[DFT-PBE] Hf4TeS3O20 (Pm) (remark: doubtful): hole effective mass (harmonic mean over directions) = 1.755 mₑ
[DFT-PBEsol] ordered Al0.5In0.5P0.5As0.5 (Pm): hole effective mass (harmonic mean over directions) = 0.179 mₑ, mixing energy relative to In2PAs and Al2PAs in the Pm structure = 10.71 meV per atom
[LAK] ScAlMgO4 (R3m): hole effective mass (harmonic mean over directions) = 2.141 mₑ
[PBE+D3(BJ)] YTaBr7Cl (P1) (remark: doubtful): hole effective mass (harmonic mean over directions) = 1.617 mₑ
[rev-vdW-DF2] Ge2Sb4Se3Te5 (Cm), sheet, 1 layer: hole effective mass (harmonic mean over directions) = 0.396 mₑ
[DFT (LDA)] thallium monofluoride-I (remark: doubtful): hole effective mass (harmonic mean over directions) = 0.903 mₑ
[DFT (r2SCAN)] K3RbNa4Te4 (P-43m) (remark: doubtful): hole effective mass (harmonic mean over directions) = 8.022 mₑ
[DFT-PBE] CdHgZn3S5 (R3m): hole effective mass (harmonic mean over directions) = 0.432 mₑ
[LAK] Li2TaNbO6 (C2): hole effective mass (harmonic mean over directions) = 1.610 mₑ
[revPBE+D3(BJ)] Sb2Te3 (R-3m), sheet, 1 layer: hole effective mass (harmonic mean over directions) = 0.217 mₑ
[DFT-PBEsol] ordered Al0.8Ga0.2As0.2Sb0.8 (Cm): hole effective mass (harmonic mean over directions) = 0.148 mₑ, mixing energy relative to Ga5AsSb4 and Al5AsSb4 in the Cm structure = 11.14 meV per atom
[rev-vdW-DF2] ordered GeS0.5Se0.5 (P2_1/m), 2D slab, 2 layers: hole effective mass (harmonic mean over directions) = 0.315 mₑ
[mBJ] ordered Mg0.25Zn0.75Se (P-43m): hole effective mass (harmonic mean over directions) = 0.465 mₑ
[GLLB-SC] Cl6ScY (R3): hole effective mass (harmonic mean over directions) = 1.536 mₑ
[DFT-PBE] Hf2N8Si3Zr (P1): hole effective mass (harmonic mean over directions) = 1.599 mₑ
[PW91] O5PtSe2 (C2/c) (remark: doubtful): hole effective mass (harmonic mean over directions) = 1.079 mₑ
[DFT-PBEsol] ScInAl2O6 (Cm) (remark: doubtful): hole effective mass (harmonic mean over directions) = 3.468 mₑ
[DFT-PBEsol] Al4InN6Y (Cm): hole effective mass (harmonic mean over directions) = 1.333 mₑ
[GFN1-xTB (tight binding)] B4P3N (P-43m): hole effective mass (harmonic mean over directions) = 0.313 mₑ, VRH shear modulus G = 159.8 GPa, Young's modulus E in the Hill approximation = 376.8 GPa, maximum zone-centre phonon frequency ω_max of the modelled cell = 831.2 1/cm, mixing energy relative to BN and BP in the F-43m structure = 303.8 meV per atom, Poisson's ratio from the Hill-averaged bulk and shear moduli = 0.179
[DFT-PBE] ordered Sc0.5Al0.25In0.25N (Pmm2) (remark: doubtful): hole effective mass (harmonic mean over directions) = 0.579 mₑ
[rev-vdW-DF2] ordered Sn0.5Ge0.5S (Pmc2_1), 2D slab, 3 layers: hole effective mass (harmonic mean over directions) = 0.417 mₑ
[DFT (r2SCAN)] ordered Na2Si0.5Ge0.5O3 (Cm): hole effective mass (harmonic mean over directions) = 3.977 mₑ
[DFT (LDA)] MoSTe (Cm), 2D slab, 3 layers: hole effective mass (harmonic mean over directions) = 1.845 mₑ
[PW91] ordered GeSe1.5S0.5 (C2) (remark: doubtful): hole effective mass (harmonic mean over directions) = 0.457 mₑ